DFT results

At the r2SCAN+rVV10 level, the band of the rock of CH3 bonded to N (the 3rd highest in wavenumber of 3 such; 4 modes per cell) at the reacting site after the step O-SiMe3* + ZrCp(NMe2)3 → O-Zr(C5H5)(NMe2)2* + SiMe3(NMe2) (earlier: SiMe3(NMe2) binds at O-H and loses NMe2 as HNMe2) on α-cristobalite SiO2(101) with 4.9 single silanols per nm² (1.6 nm² cell) (remark: such values missed their lab check in r2SCAN+rVV10; the product may have lower forms) shows a ν̃_harm of the band's lowest-wavenumber component of 1071 cm-1 and a harmonic frequency ω of the band's highest-frequency mode of 1102 cm-1.

At the r2SCAN+rVV10 level, the band of the bend of CH bonded to two C and Ru (mixed with the C-C stretch of CH bonded to two C and Ru; the 3rd highest in wavenumber of 5 such; 3 modes per cell) at the reacting site after the step Si-H* + Ru(EtCp)(dmpd) → Si-Ru(EtCp)* + Hdmpd (dmpd = 2,4-dimethylpentadienyl) on Si(100)-(2×1), with one H on each dimer atom (1.2 nm² cell) (remark: the product may have lower forms) shows a ν̃_harm of the band's lowest-wavenumber component of 1026 cm-1, a harmonic frequency ω of the band's highest-frequency mode of 1063 cm-1, a harmonic wavenumber for polarization perpendicular to the surface of 1050 cm-1 and a band position (harmonic, electric vector parallel to the surface) of 1036 cm-1.